crystal  space group  system  method  remark  result
HgHBr  P1  cell parameters taken from HgHI  rVV10  -  lowest ω_opt(Γ) (< 0 if imaginary) -28.39 cm⁻¹
titanium monoselenide  P-6m2  cell parameters taken from TiS  GFN1-xTB (tight binding)  -  lowest ω_opt(Γ) (< 0 if imaginary) 237.5 cm⁻¹
SrCuSn2Si  I4mm  -  r2SCAN  -  lowest ω_opt(Γ) (< 0 if imaginary) 86.25 cm⁻¹
Sr2Ga2Al  Immm  -  MACE-MPA-0 (machine-learned potential)  doubtful: it relaxed to a cell whose proportions differ from the given one's by over 8%  lowest ω_opt(Γ) (< 0 if imaginary) 76.29 cm⁻¹
MgCu4S3Te2  R3m  -  PBEsol  -  lowest ω_opt(Γ) (< 0 if imaginary) 14.19 cm⁻¹
Ni2Ga2Si  P-3m1  -  PBEsol  -  lowest ω_opt(Γ) (< 0 if imaginary) 144.9 cm⁻¹
MgIn2SiN4  I-42m  -  r2SCAN+D3(BJ)-ATM  -  lowest ω_opt(Γ) (< 0 if imaginary) 148.2 cm⁻¹; average high-frequency dielectric constant 5.466; n_∞ (orientational average) 2.338
IrSb  P63/mmc  -  PBEsol  -  lowest ω_opt(Γ) (< 0 if imaginary) 51.46 cm⁻¹
indium antimonate  F-43m  -  r2SCAN  -  lowest ω_opt(Γ) (< 0 if imaginary) -110.2 cm⁻¹
CaCdO2  Pnma  -  r2SCAN  -  lowest ω_opt(Γ) (< 0 if imaginary) -42.13 cm⁻¹; average high-frequency dielectric constant 4.560; n_∞ (orientational average) 2.135
TaAu  P4/nmm  +1.2% uniaxial strain along [100]  EAM (force field)  -  lowest ω_opt(Γ) (< 0 if imaginary) 45.83 cm⁻¹
MoNi4  I4/m  biaxially strained by +1.5% in the (001) plane  SevenNet-0 (machine-learned potential)  -  lowest ω_opt(Γ) (< 0 if imaginary) 157.6 cm⁻¹